LAK ΔSCF on r²SCAN geometries run on amorphous In2O3, O atom (neighbours In at 2.08 Å (which has 5 O), In at 2.09 Å (6 O), In at 2.21 Å (5 O); 3.62 Å from the defect) at an O vacancy holding one H (charge +1; as H on metal; the missing O was bonded to 3 In; nearest metals In at 2.1 Å, In at 2.3 Å, In at 3.1 Å, In at 3.7 Å and In at 3.9 Å) (remark: not checked against measurements; a learned potential made the glass; includes a lasting rearrangement of the glass; without the cell's charged background, about 0.2 eV higher per unit of positive charge) finished: O 1s core-level shift (CLS) from the mean O binding energy in the pristine film = -0.25 eV
HSE06 ΔSCF on r²SCAN geometries run on low-density a-InGaZnO4 (ρ = 4.75 g/cm³), hydroxyl's O at interstitial H (charge +1) (remark: a learned potential made the glass; without the cell's charged background, about 0.2 eV higher per unit of positive charge; some sites aren't minima in HSE06; some sites include a lasting rearrangement of the glass) finished: average O 1s binding energy shift of 32 sites with respect to the O average in the defect-free film = 1.74 eV, O 1s binding energy minus its mean over O atoms in the defect-free film, lowest of 32 sites = 0.92 eV, highest O 1s core-level shift among 32 sites, relative to the mean O 1s binding energy of the defect-free film = 2.34 eV, ΔBE(O 1s) vs. the defect-free film's O mean, avg. of the 4 sites bonded to 1 Ga + 1 Zn = 1.76 eV, average O 1s binding energy shift of the 4 O atoms coordinated by 2 In, with respect to the O average in the defect-free film = 1.62 eV, ΔBE(O 1s) vs. the defect-free film's O mean, avg. of the 3 sites bonded to 2 In + 1 Ga = 1.62 eV
r²SCAN ΔSCF on r²SCAN+rVV10 geometries run on hydroxylated α-cristobalite SiO2(101) (single silanols, 4.9 OH/nm²), O atom (in a molecule with no bond to the surface; bonded to P; accepting 2 H bonds from O) of intact adsorbed BuPO3H2, adsorbed at an areal density of 0.61/nm² (remark: not checked against measurements) finished: core-level O 1s binding-energy shift (relative to O bonded to P in gaseous BuPO3H2) = 0.20 eV, initial-state part of the O 1s shift (relative to O bonded to P in gaseous BuPO3H2) = 1.08 eV, final-state (screening) part of the O 1s shift (relative to O bonded to P in gaseous BuPO3H2) = -0.88 eV
r²SCAN ΔSCF run on sandwich of m-phase HfO2(010) between tungsten (110) slabs (oxygen content raised by 5.6 atoms per nm²), O atom (bonded to 1 Al at 1.89 Å, 1 W at 2.01 Å and 1 Hf at 2.09 Å; bonded to the added Al; 2.0 Å into the monoclinic HfO2(010) from the electrode's outer plane) at Al on Hf's site (3.0 Å into the monoclinic HfO2(010) from the electrode's outer plane) in a stack (remark: atoms' shifts narrowly missed their lab check; one small model of the interface) finished: ΔBE (O 1s, same atom, with defect minus without) = -0.29 eV
r²SCAN ΔSCF run on zinc-blende GaP in F-43m, O on P's site, charge -1, atom: O with 3 Ga at 1.93 to 2.07 Å, part of the defect (remark: such values missed their lab check) finished: O 1s core-level binding energy shift relative to substitutional O on the P site in charge state +1 = -1.28 eV, initial-state term of ΔEB(O 1s) (reference: O on the P site, defect charge +1) = -1.40 eV, core-hole screening contribution to the O 1s binding-energy shift with respect to substitutional O_P with charge +1 = 0.12 eV
r²SCAN ΔSCF run on ordered Hf0.5Zr0.5O2 in Pc, #7, pair made of a nitrogen substitutional on oxygen and an oxygen vacancy, polar orthorhombic phase, Hf and Zr in alternate (001) planes, charge -1, on the O site with 2 Hf at 2.12 to 2.24 Å and 2 Zr at 2.15 to 2.26 Å and the O site with 2 Hf at 2.13 to 2.25 Å and 2 Zr at 2.13 to 2.26 Å, atom: O with 2 Zr at 2.10 to 2.15 Å and 1 Hf at 2.12 Å, 4.3 Å from the defect (remark: such values missed their lab check) finished: O 1s binding energy shift with respect to the corresponding site in the pristine bulk = -0.30 eV, O 1s BE shift referenced to the mean over O sites in the pristine host = -0.52 eV, O 1s initial-state CLS vs. the equivalent site in defect-free bulk = -0.27 eV, final-state contribution to the O 1s core-level shift relative to the same site in the perfect crystal = -0.03 eV
PBEsol ΔSCF on r²SCAN geometries run on alpha-Al2O3 in R-3c, P on Al's site, charge 0, atom: O with 1 P at 1.73 Å and 3 Al at 1.88 to 2.18 Å, 1.7 Å from the defect (remark: such values missed their lab check) finished: O 1s XPS chemical shift relative to the defect-free host = 0.57 eV
LAK ΔSCF on r²SCAN geometries run on amorphous HfO2/amorphous SiO2 stack sandwiched between TiN(001) electrodes with 1.7 additional oxygen atoms/nm², O atom (bonded to 2 Si at 1.60 to 1.63 Å with an angle of 148°; 4.4 Å into the amorphous SiO2 from the electrode's outer plane) in a stack (remark: atoms' shifts narrowly missed their lab check; one small model of the interface; the shift's zero is unsure by a few tenths of an eV; includes this model's interface dipole) finished: EB − ⟨EB⟩ for O 1s (average taken in amorphous HfO2, 3–5.5 Å from the metal) = 1.89 eV
PBEsol ΔSCF on HSE06 geometries run on non-crystalline HfO2 layer over a non-crystalline InGaZnO4 underlayer, O atom (bonded to 1 H at 0.97 Å, 1 Zn at 2.03 Å and 2 In at 2.12 to 2.33 Å; bonded to the added H; 5.4 Å into the amorphous InGaZnO4 from the interface) at Al on Ga's site with added H (charge +1; 6.1 Å into the amorphous InGaZnO4 from the interface) in a stack (remark: atoms' shifts narrowly missed their lab check; one small model of the interface) finished: ΔBE (O 1s, same atom, with defect minus without) = 2.37 eV, O 1s ΔBE, initial-state part (with defect minus without, same atom) = 1.63 eV, screening part of the defect-induced O 1s core-level shift (same atom, with vs. without the defect) = 0.74 eV
r²SCAN ΔSCF on r²SCAN+rVV10 geometries run on hydroxylated monoclinic HfO2(-111), with 2.3 terminal OH and 2.3 bridging OH per nm², O atom (bonded to C, and to Hf of the surface; one of 2 alike) of intact adsorbed tricarbonyl(1,3-cyclohexadiene)ruthenium, coverage 0.76 per nm² (remark: not checked against measurements) finished: core-level O 1s binding-energy shift (relative to O bonded to C in gaseous Ru(chd)(CO)3) = -0.15 eV, initial-state part of the O 1s shift (relative to O bonded to C in gaseous Ru(chd)(CO)3) = 0.93 eV, final-state (screening) part of the O 1s shift (relative to O bonded to C in gaseous Ru(chd)(CO)3) = -1.08 eV
PBEsol ΔSCF on HSE06 geometries run on SiO2 film on the Si(001) substrate in model 2, O atom (bonded to 2 Si at 1.62 Å with an angle of 171°; 2.2 Å from the defect's centre; 2.0 Å into the amorphous SiO2 from the interface) at an O vacancy (charge 0; 1.4 Å into the amorphous SiO2 from the interface) in a stack (remark: atoms' shifts narrowly missed their lab check; one small model of the interface) finished: O 1s chemical shift from the average binding energy in the bulk-like region of the amorphous SiO2 in the absence of the defect = -0.43 eV, initial-state term of the O 1s XPS chemical shift, measured from the mean peak position within the amorphous SiO2 layer of the model without the defect = 0.11 eV, screening contribution to the O 1s binding-energy shift with respect to the average inside the a-SiO2 without the defect = -0.54 eV
PBEsol ΔSCF on r²SCAN geometries run on tetragonal STO, zirconium substitutional on titanium, charge 0, atom: O with 1 Ti at 1.93 Å, 1 Zr at 2.04 Å and 4 Sr at 2.64 to 2.97 Å, 2.0 Å from the defect (remark: such values missed their lab check) finished: O 1s binding energy shift with respect to the corresponding site in the pristine bulk = 0.11 eV, O 1s BE shift referenced to the mean over O sites in the pristine host = 0.12 eV
PBEsol ΔSCF on r²SCAN geometries run on zinc oxide, pair made of a nitrogen substitutional on oxygen and an oxygen vacancy, charge -1, atom: O with 4 Zn at 1.96 to 2.03 Å, 3.2 Å from the defect (remark: such values missed their lab check) finished: O 1s XPS chemical shift relative to the defect-free host = -0.58 eV
LAK ΔSCF on r²SCAN geometries run on amorphous phase of In-Ga-Zn-O with 4:2:3 cation stoichiometry, O atom (neighbours Ga at 1.94 Å (which has 4 O), In at 2.14 Å (5 O), In at 2.16 Å (6 O), In at 2.25 Å (6 O); 3.78 Å from the defect) at interstitial H (charge -1; as H on metal; nearest metals In at 1.9 Å, Ga at 2.0 Å, Ga at 2.1 Å, Ga at 2.8 Å and Zn at 3.4 Å) (remark: not checked against measurements; a learned potential made the glass; usually not the lowest form at this charge; without the cell's charged background, about 0.2 eV higher per unit of positive charge) finished: O 1s core-level shift (CLS) from the mean O binding energy in the pristine film = -0.36 eV
PBEsol ΔSCF on r²SCAN geometries run on orthorhombic Hf0.5Zr0.5O2 MIM structure (W(001) electrodes, O excess of 6.0 atoms/nm²), O atom (bonded to 1 Al at 1.82 Å, 1 W at 2.13 Å and 1 Zr at 2.18 Å; bonded to the added Al; 2.0 Å into the orthorhombic Hf0.5Zr0.5O2 from the electrode's outer plane that the polarization points towards) at Al on Zr's site (3.1 Å into the orthorhombic Hf0.5Zr0.5O2 from the electrode's outer plane that the polarization points towards) in a stack (remark: atoms' shifts narrowly missed their lab check; one small model of the interface; the stack has a lower, rebuilt form) finished: ΔBE (O 1s, same atom, with defect minus without) = -0.18 eV, O 1s ΔBE, initial-state part (with defect minus without, same atom) = -0.38 eV, screening part of the defect-induced O 1s core-level shift (same atom, with vs. without the defect) = 0.20 eV
r²SCAN ΔSCF run on amorphous indium gallium oxide with an atomic In:Ga ratio of 1:1, O atom (neighbours Ga at 1.88 Å (which has 3 O), In at 2.12 Å (6 O), In at 2.17 Å (6 O); 3.1 Å from the defect) at an O vacancy (charge 0; the missing O was bonded to 1 In and 2 Ga; nearest metals Ga at 1.5 Å, Ga at 1.6 Å, In at 2.3 Å, In at 3.5 Å and Ga at 3.6 Å) (remark: not checked against measurements; a learned potential made the glass; includes a lasting rearrangement of the glass) finished: O 1s core-level shift (CLS) from the mean O binding energy in the pristine film = -0.45 eV